Within HSE06 hybrid DFT, Rb2PdNiH6 in P-3m1, trigonal is found to have a bulk modulus of 25 GPa.
Within HSE06 hybrid DFT, YMnC in P4_2/mmc, tetragonal (remark: not the ground state; doubtful) is found to have a bulk modulus of 93 GPa.
MoV2C in Cmcm, orthorhombic was studied in PET-OMat-S (machine-learned potential), where its bulk modulus equals 274 GPa.
Within EAM (force field), W2Mo5Co in Pmmm is found to have a bulk modulus of 268 GPa.
LiVPtCd in F-43m, cubic was studied in optB88-vdW, where its bulk modulus equals 127 GPa.
Within MACE-MPA-0 (machine-learned potential), Ba2GaNbO6 in Fm-3m, cubic is found to have a bulk modulus of 141 GPa.
Within MACE-MPA-0 (machine-learned potential), Zr8Ag4Zn3Hg in Immm, orthorhombic is found to have a bulk modulus of 98 GPa.
CaPtP6 in C2/m was studied in r2SCAN meta-GGA, where its bulk modulus equals 52 GPa.
Within DFT-LDA, NaCl-type YP is found to have a bulk modulus of 98 GPa.
Within PET-OMAD-S (machine-learned potential), In5Al3P4Sb4 in R3m is found to have a bulk modulus of 54 GPa.
Within PET-OMAD-S (machine-learned potential), Cs2CaZn2S4 in C2/m, monoclinic (at the lattice parameters of Cs2CaCd2S4) is found to have a bulk modulus of 20 GPa.
NbS in I41md was studied in GGA-PBEsol, where its bulk modulus equals 201 GPa.
Fe8GaGe2 in Immm, orthorhombic was studied in r2SCAN meta-GGA, where its bulk modulus equals 130 GPa.
Within r2SCAN meta-GGA, SrB2O3F2 in P31m, trigonal is found to have a bulk modulus of 97 GPa.
Cu2GeSSe2 in Cmc21 was studied in PET-MAD-S 1.6 (machine-learned potential), where its bulk modulus equals 66 GPa.
BaNbP2 in R-3m, rhombohedral was studied in PET-MAD-S 1.6 (machine-learned potential), where its bulk modulus equals 87 GPa.
NaMg5 in P6/mmm was studied in BLYP, where its bulk modulus equals 24 GPa.
Within SevenNet-0 (machine-learned potential), NbNi2Cu3Al2 in P3m1, trigonal is found to have a bulk modulus of 149 GPa.
Within PET-OMAD-S (machine-learned potential), Cu2Sc4AsPSe4 in C222, orthorhombic is found to have a bulk modulus of 66 GPa.
CsMgIrCl6 in P312 was studied in GGA-PBEsol, where its bulk modulus equals 20 GPa.
Within PET-OMAD-S (machine-learned potential), Cu2CdGeSe2Te2 in Fmm2 is found to have a bulk modulus of 56 GPa.
ZrCrAs in Pnma was studied in GGA-PBEsol, where its bulk modulus equals 152 GPa.
Within SevenNet-0 (machine-learned potential), NiTiSb2O8 in Cmmm, orthorhombic is found to have a bulk modulus of 167 GPa.
Within GGA-PBEsol, Au4Cu3Zn in I4/mmm, tetragonal is found to have a bulk modulus of 164 GPa.
Within MACE-MPA-0 (machine-learned potential), Mg3Ni2In2 in R-3m, rhombohedral is found to have a bulk modulus of 59 GPa.
Within SevenNet-0 (machine-learned potential), YRh2AlGe in P4/nmm, tetragonal is found to have a bulk modulus of 131 GPa.
Within r2SCAN meta-GGA, YLiGa in C2/m, monoclinic is found to have a bulk modulus of 52 GPa.
Within GGA-PBEsol, PtCd3 in I4/mmm, tetragonal is found to have a bulk modulus of 117 GPa.
TaFe4Hg in F-43m, cubic was studied in GGA-PBEsol, where its bulk modulus equals 210 GPa.
ThRhAs in F-43m, cubic (at the lattice parameters of ThRhSb) was studied in r2SCAN meta-GGA, where its bulk modulus equals 81 GPa.
Within r2SCAN meta-GGA, Nb4Co3 in P6/mmm, hexagonal is found to have a bulk modulus of 220 GPa.
Within MACE-MPA-0 (machine-learned potential), In5GaP5Sb in Pmm2, orthorhombic is found to have a bulk modulus of 62 GPa.